The (010) surface of La2AgCu [Pmn21] (22.4 Å film) was studied in r²SCAN, where its computed band gap equals 0.0 eV.

Cu_Ni (12-fold site) in Ni₁₂Zr [C2/m, no. 12] (site fraction 1/24) was studied in GGA-PBEsol (remark: doubtful: it relaxed to a cell whose proportions differ from the given one's by over 8%), where its DOS within ~0.4 eV of E_F equals 1.506 states/eV per atom, its spin polarization near E_F equals -37.22 %, its M_tot per cell equals 8.07 μ_B and its maximum atom-resolved spin moment equals 0.456 μ_B.

A neutral Se vacancy in Pd8Zn2Se [P4/mmm] (44-atom cell) was studied in r²SCAN+D3(BJ)-ATM, where its DOS within ~0.4 eV of E_F equals 0.721 states/eV per atom.

Within SCAN+rVV10, AlScTe₃ [R3̄, no. 148] is found to have a formation energy of -0.8 eV atom⁻¹.

Within BEEF-vdW, Br_Se (site 2 of 2) in 4H(b)-TaSe₂ (site fraction 1/32) (remark: doubtful: it includes the strain energy of another functional's geometry) is found to have an energy of substitution of -0.4 eV.

Neutral V_Pb (next to 3 Se and 3 Te) in Pb₈SSe₃Te₄ [R3̄m, no. 166] (supercell size: 32 atoms) was studied in HSE, where its computed largest gap near E_F equals 0.907 eV and its computed E_LUMO − E_HOMO equals 0.000 eV.

Within vdW-DF3-opt1, the (110) surface of Sn2GeSi2 [C2/m] (8.2 Å film, hydrogen-capped) is found to have an ionization potential (IP) of 4.9 eV.

Within GGA-PBEsol, Ga₂Zn₃Ag₃ [C2/m, no. 12] (remark: without LO-TO splitting) is found to have a highest-frequency Γ mode without LO–TO splitting of 218 1/cm.

KAlTi2O6 [C2/c] was studied in r²SCAN, where its m_h* (harmonic average over directions) equals 2.307 m0.

The (010) surface plane of Cd₂BaK₂Te₄ [C2/m, no. 12] (film 9.2 angstroms in thickness) was studied in SevenNet-0 (machine-learned potential), where its specific surface energy equals 0.2 J/m^2.

The (112̄0) surface plane of CoRu₂Mo [P6̄m2, no. 187] (film 6.7 angstroms in thickness) was studied in r²SCAN+rVV10, where its specific surface energy equals 2.9 J/m^2.

Pb_Mo in MoN [P3m1, no. 156] (site fraction 1/18) was studied in LDA (remark: doubtful: it includes the strain energy of another functional's geometry), where its energy of substitution equals 5.0 eV.

Within HSE06+D3(BJ), Mn2CoO6 [C2/m] (remark: not the ground state) is found to have a maximum atom-resolved spin moment of 2.807 μ_B.

Within HISS, the (112̄0) surface plane of AuPt₂Sr₆ [P3̄1m, no. 162] (film 3.7 angstroms in thickness) (remark: doubtful: it includes the strain energy of another functional's geometry) is found to have a specific surface energy of 0.6 J/m^2.

Neutral Pᵢ in Cu₄Ba₃P₄ [P3̄m1, no. 164] (relative to the pure elements, supercell of 33 atoms) was studied in r²SCAN+SOC (remark: doubtful: it includes the strain energy of another functional's geometry), where its ΔE_f equals 0.3 eV.

Within GGA-PBEsol, neutral V_Fe (site 2 of 3) in Fe₃NbLi₄O₁₂ [P2, no. 3] (supercell size: 40 atoms) (remark: not the ground state; doubtful: the moment doesn't fit the electron count, so bands are partly filled on this k-mesh) is found to have a M_tot per cell of 17.66 μ_B and a maximum atom-resolved spin moment of 2.048 μ_B.